At the HSE06 on r2SCAN geometries level, a Zn atom (bonded to 4 O at 1.94 to 2.04 Å) in amorphous InGaZnO4 of low density (4.75 g/cm³) (defect-free, quenched sample 3) (remark: such values missed their lab check; a learned potential made the glass; the sign means little, as η is near 1) shows a ⁶⁷Zn quadrupole coupling constant (C_Q) of 20.5 MHz.